Crystal, Symmetry, System, Functional, Remark, Result
InGaZnO4 with an amorphous structure, -, "O atom (bonded to 1 Ga and 2 Zn; 2.77 Å from the defect) at an O vacancy holding one H (charge -1; as H on metal; the missing O was bonded to 1 In, 1 Ga and 2 Zn; nearest metals Zn at 1.9 Å, Zn at 2.1 Å, In at 2.7 Å, Ga at 2.7 Å and Zn at 3.1 Å)", HSE06 on r²SCAN geometries, "such values missed their lab check; a learned potential made the glass; metals trap two of the electrons, and in HSE06 such forms are almost never as stable as charge +1", nuclear quadrupole coupling constant C_Q of ¹⁷O 4.70 MHz
the gas-phase reaction WOCl4 + H2O → WOCl3(OH) + HCl, -, -, r²SCAN-D4//PBE0-D3(BJ), not checked against measurements, reaction enthalpy at 298 K 0.4 kJ mol⁻¹
bare molybdenum(110), -, "Mo(CO)6 adsorbed on a full inhibitor layer of HCOOH (bound by HCOOH → CHO2* + ½ H2; 7.2 per nm²), less one molecule per cell,, 1.54 nm² periodic slab, gas held at 10 Pa", transition-state theory on optB88-vdW//r²SCAN+rVV10, not checked against measurements; with estimated vibrations, "log10 of the equilibrium fractional coverage of the molecular (non-dissociated) precursor state at 250 °C, ignoring its reactions -5.9"
"tricarbonyl(2,3-dimethylbutadiene)ruthenium adsorbed on bare Ru(0001)", -, "adsorbed as the whole molecule, 0.99 per square nanometre", vdW-DF2, "at best metastable, as a reacted form is lower in r2SCAN+rVV10", shortest C-Ru bond length between adsorbate and surface 2.06 Å
"ZrO2 with the monoclinic P21/c structure, Y acceptors on 6.25% of the cation sublattice, O-site vacancies (1.56%) providing charge compensation", -, "+1% biaxial strain relative to the polar phase's (111) plane, lowest-energy orientation for this phase, one Zr30Y2O63 SQS cell", HSE06 on r²SCAN+rVV10 geometries, not checked against measurements, relative energy (polar Pca2_1 film = 0) 34.2 meV per formula unit
elementary step NH2* → NH* + H* on the Si termination of tetragonal MoSi2(112) at 9.7 nm⁻² N precoverage, -, slab area 1.24 × 10⁻¹⁴ cm² per cell, optB88-vdW//rev-vdW-DF2, not checked against measurements; the surface itself rearranges; the layer rearranges into a lower form than its reference; the layer has a lower arrangement that the search missed; may include a further rebuilding of the surface, Δ_rE for separately adsorbed species -0.49 eV
reaction Ti(N(CH3)2)3(NH2)(Cp)* → Ti(HN(CH3)2)(N(CH3)2)2Cp(NH)* on N/Ti-terminated TiN(100), -, -, harmonic transition-state theory on optB88-vdW//rev-vdW-DF2, the same calculation in rev-vdW-DF2 missed its lab check on barriers; further bonds break past the saddle, "log10 k_fwd (s⁻¹) at 200 °C 3.2; log10 k_fwd (s⁻¹) at 300 °C 5.4; log10 k_fwd (s⁻¹) at 400 °C 6.9; 300 °C reverse rate constant, log10(k/s⁻¹) -3.4"
bare W(110), -, "O atom (in C6H5CoO; bonded to C, and to 2 W of the surface) of reacted CoCp(CO)2 (split into C6H5CoO (on W) and CO (on W)), coverage 0.88 per nm²", r²SCAN ΔSCF on r²SCAN+rVV10 geometries, not checked against measurements; other products may be lower, "core-level O 1s binding-energy shift (relative to O bonded to C in gaseous CoCp(CO)2, after adding the adsorbate-free surface's work function) -2.90 eV; initial-state part of the O 1s shift (relative to O bonded to C in gaseous CoCp(CO)2, after adding the adsorbate-free surface's work function) 0.35 eV; final-state (screening) part of the O 1s shift (relative to O bonded to C in gaseous CoCp(CO)2, after adding the adsorbate-free surface's work function) -3.25 eV"
NbBr4 → NbBr3 + Br (gas phase), -, -, B2GP-PLYP-D3(BJ)//ωB97X-D3(BJ), not checked against measurements, BDE(0 K) 3.67 eV
h-BN, P63/mmc, "interstitial Fe, in the growth that favours it most, with chemical potentials relative to the elements of 0 eV for Fe", r²SCAN+rVV10 with HSE06 band edges, a lower state may be missing; not checked against measurements, "formation energy (charge +1, Fermi level at VBM) 0.86 eV; formation energy (charge 0, Fermi level at VBM) 3.85 eV; formation energy (charge -1, Fermi level at VBM) 9.36 eV; E_form (E_F at midgap) 3.62 eV"
Si(111) with a single hydrogen atom chemisorbed on each first-layer silicon atom, -, "etch step (*Si)SiBr3 + H2O(g) → *SiH + SiBr3(OH)(g) (H2O breaking the last Si-Si back bond), simulation box with 1.15 nm² in-plane area", rev-vdW-DF2//r²SCAN+rVV10, not checked against measurements, adsorption energy E_ads before reaction (negative = exothermic) -0.19 eV; reaction energy from separated reactants to separated products -0.35 eV; reaction energy before product desorption (relative to isolated reactants) -0.71 eV; E_des of the gaseous product 0.35 eV
NiSi2, -, "B step (close-packed, with a triangular microfacet) on the (111) surface, fluorite structure, unreconstructed, terrace ending in a whole Si-Ni-Si layer, one layer high, from the vicinal (553) surface with terraces 14.3 Å wide, third lowest-energy edge termination in PBEsol at midway chemical potentials, whose least coordinated atom is Si with 4 neighbours, with 1 more Si atom per period than the crystal and its terraces would have", LDA on rescaled PBEsol geometries, "rough, as it depends on the slab's thickness; such dipoles came out smaller than the few measured ones", electric dipole moment of one repeat length of step (positive for work function change ΔΦ < 0) -0.367 D